First-principles data

Crystal	Symmetry	Theory	Result
Ni$_{5}$Pt$_{2}$Si$_{3}$	Cmc2$_{1}$, #36	DFT-r2SCAN	density of states at the Fermi level with spin-orbit coupling 0.51 per eV per atom; cohesive energy with SOC 5.18 eV atom⁻¹
Cs$_{2}$PdAuBr$_{6}$	I4/mmm, #139	r²SCAN+rVV10	density of states at the Fermi level with spin-orbit coupling 0.17 per eV per atom
ScHfCoRu	F-43m	DFT-r2SCAN	density of states at the Fermi level with spin-orbit coupling 0.29 per eV per atom; cohesive energy with SOC 5.76 eV atom⁻¹
Ni4PdPt	Pmmm	DFT-r2SCAN	density of states at the Fermi level with spin-orbit coupling 1.11 per eV per atom
CrPdPt2	P4/mmm	DFT-r2SCAN	density of states at the Fermi level with spin-orbit coupling 0.63 per eV per atom
ordered Hf$_{0.5}$Ti$_{0.5}$Ta$_{7}$	Cmmm, #65	DFT-r2SCAN	density of states at the Fermi level with spin-orbit coupling 1.40 per eV per atom; cohesive energy with SOC 7.20 eV atom⁻¹
MnPt$_{2}$Cu	P4/mmm, #123	DFT-r2SCAN	density of states at the Fermi level with spin-orbit coupling 0.38 per eV per atom; cohesive energy with SOC 4.82 eV atom⁻¹
VMnIr$_{2}$	Pmm2, #25	DFT-r2SCAN	density of states at the Fermi level with spin-orbit coupling 0.66 per eV per atom; cohesive energy with SOC 5.63 eV atom⁻¹
La$_{2}$CuSn$_{2}$	C2/m, #12	DFT-r2SCAN	density of states at the Fermi level with spin-orbit coupling 0.35 per eV per atom
Pt5AlP	P4/mmm	DFT-r2SCAN	density of states at the Fermi level with spin-orbit coupling 0.13 per eV per atom; cohesive energy with SOC 5.29 eV atom⁻¹
Hf$_{3}$NbC$_{2}$N$_{2}$	R$\bar{3}$m, #166	DFT-r2SCAN	density of states at the Fermi level with spin-orbit coupling 0.28 per eV per atom; cohesive energy with SOC 7.56 eV atom⁻¹
Cu$_{2}$Au$_{8}$Al	C2/m, #12	DFT-r2SCAN	density of states at the Fermi level with spin-orbit coupling 0.28 per eV per atom
Hf$_{2}$MoFe$_{5}$B$_{2}$	P4/mbm, #127	DFT-r2SCAN	density of states at the Fermi level with spin-orbit coupling 0.30 per eV per atom
CoNiRhIr	R3m, #160	DFT-r2SCAN	density of states at the Fermi level with spin-orbit coupling 0.88 per eV per atom; cohesive energy with SOC 5.16 eV atom⁻¹
Ac$_{2}$Ni$_{2}$I	P$\bar{6}$m2, #187	r²SCAN+rVV10	density of states at the Fermi level with spin-orbit coupling 0.75 per eV per atom
Hg$_{2}$Cd	I4/mmm, #139	DFT-r2SCAN	density of states at the Fermi level with spin-orbit coupling 0.27 per eV per atom
MnRu$_{5}$Ir$_{6}$	Cmmm, #65	DFT-r2SCAN	density of states at the Fermi level with spin-orbit coupling 0.89 per eV per atom; cohesive energy with SOC 6.09 eV atom⁻¹
Hf2Ni2Ir	P4/mbm	DFT-r2SCAN	density of states at the Fermi level with spin-orbit coupling 0.86 per eV per atom; cohesive energy with SOC 6.16 eV atom⁻¹
Sr2PtZn3Sn4	P-4m2	DFT-r2SCAN	density of states at the Fermi level with spin-orbit coupling 0.34 per eV per atom
La$_{8}$Ir$_{5}$Pd	I$\bar{4}$, #82	DFT-r2SCAN	density of states at the Fermi level with spin-orbit coupling 0.50 per eV per atom
Ca3IrSi3	Cmcm	DFT-r2SCAN	density of states at the Fermi level with spin-orbit coupling 0.42 per eV per atom; cohesive energy with SOC 4.49 eV atom⁻¹
La$_{3}$Cu$_{2}$Te$_{7}$	Ama2, #40	r²SCAN+rVV10	density of states at the Fermi level with spin-orbit coupling 0.08 per eV per atom
Y$_{2}$Ir$_{4}$Ge$_{3}$Si	P$\bar{4}$m2, #115	DFT-r2SCAN	density of states at the Fermi level with spin-orbit coupling 0.49 per eV per atom
Ir2Pt	I4/mmm	DFT-r2SCAN	density of states at the Fermi level with spin-orbit coupling 1.14 per eV per atom; cohesive energy with SOC 5.92 eV atom⁻¹